Computed values

| crystal | space group | theory | result |
|---|---|---|---|
| C₁₀H₉Cl₂NO₃ | P1̄, triclinic | r2SCAN+rVV10 | mean net atomic charge of C from Bader analysis 0.39 e; mean net atomic charge of H from Bader analysis 0.19 e; mean net atomic charge of O from Bader analysis -1.25 e; mean net atomic charge of N from Bader analysis -1.34 e; mean net atomic charge of Cl from Bader analysis -0.25 e |
| Na₃RuO₅ | P3₁21, trigonal | r2SCAN | mean net atomic charge of Na from Bader analysis 0.89 e; mean net atomic charge of Ru from Bader analysis 2.29 e; mean net atomic charge of O from Bader analysis -0.99 e |
| RbCmP4O12 | C2/c | r2SCAN | mean net atomic charge of Rb from Bader analysis 0.91 e; average QTAIM charge on Cm 2.35 e; mean net atomic charge of P from Bader analysis 3.88 e; mean net atomic charge of O from Bader analysis -1.56 e |
| La6Ge2SiTe3 | C2/m | r2SCAN+rVV10 | mean net atomic charge of La from Bader analysis 1.58 e; mean net atomic charge of Ge from Bader analysis -1.85 e; mean net atomic charge of Si from Bader analysis -1.87 e; mean net atomic charge of Te from Bader analysis -1.30 e |